First-principles data

monoclinic Ge5 Si1 Zr6 (space group C2, No. 5) by DFT (r2SCAN) -> E_f -0.88 eV per atom
InNbP2O8 (space group C2/m), at 9 GPa by EV93 -> lowest photon energy hν with α ≥ 10 μm⁻¹ 1.167 eV, RI at 193 nm 1.725, extinction coefficient k at 193 nm 0.779
tetragonal Mn4 Ta5 W1 (space group P4/mmm, No. 123), at 12 GPa by rMS-RPBEl -> D(E) averaged from about 0.2 eV below to about 0.2 eV above EF 0.486 states/eV per atom
monoclinic Fe2 Pd5 Pt2 (space group C2/m, No. 12), spins alternating (110) planes by DFT (r2SCAN) -> total magnetic moment per atom 0.00 Bohr magnetons per atom